First-principles data

We ran transition-state theory on r2SCAN+rVV10 on the reaction Ru(PhEt)(Et-chd) → Ru(PhEt)* + Et-chd (Ru(PhEt)(Et-chd) = (1-ethyl-1,4-cyclohexadiene)(ethylbenzene)ruthenium) at a full inhibitor layer of butylphosphonic acid (bound by BuPO3H2 + OH* → PC4H10O3* + H2O; 3.4 per nm²) on amorphous SiO2 with 4.1 OH per nm² (1.45 nm² cell, gas at 10 Pa) (remark: not checked against measurements; from a constrained structure, not a true saddle; one patch of a glass that a learned potential made; the constraint may raise the top; the slab has a lower form; the true top may be higher; with estimated vibrations) and found that its log10 of the attempt frequency for reaction from the adsorbed state in s⁻¹ at 250 °C is 13.1 and its common logarithm of the forward reaction rate coefficient (per second, from the adsorbed state) at 250 °C is -27.3.